Computed values

At the HSE03 level, the (112̄0) surface of α-magnesium bismuthide [P3̄m1] (7.0 Å thin film) (remark: doubtful: the step to a band edge, which was taken from another method's bands, may not hold here) shows a computed band gap of 0.0 eV. In experiments on Mg3Bi2 (amorphous), the optical gap is 0.26 eV (film, 85 K, as deposited, unannealed, optical absorption).

According to PBE+D3(BJ), a two-dimensional crystal of alpha-vanadium pentoxide (2 monolayers) has an ionization energy of 8.8 eV.

At the r²SCAN level, the (101̄0) surface of VMoN₂ [P3̄m1] (9.6 Å thin film) shows a work function of 4.3 eV.

According to PBE+D4, a two-dimensional crystal of Bi₃SbSe₆ (remark: doubtful) has an electron affinity of 5.1 eV.

According to r²SCAN+D3(BJ), the (11-20) surface of rhombohedral Al4C3 [R-3m] (5.0 Å film) (remark: doubtful: it includes the strain energy of another functional's geometry) has a surface energy of 2.4 J/m2.

At the r²SCAN level, a two-dimensional crystal of YCI shows a density of states within about 0.4 eV of the Fermi level of 0.253 states/eV per atom.

At the GGA-PBEsol level, the neutral point defect Nᵢ in In₃GaAl₂N₆ [P1] (24 atoms per supercell) (remark: doubtful: it relaxed to a cell whose proportions differ from the given one's by over 8%) shows a computed gap between filled and empty levels of 0.148 eV.

According to SevenNet-l3i5+D3(BJ) (machine-learned potential), a neutral Ga vacancy (site 3 of 3) in Ga3AlP2As2 [P3m1] (32-atom cell, from the pure elements) has a formation energy of 2.9 eV.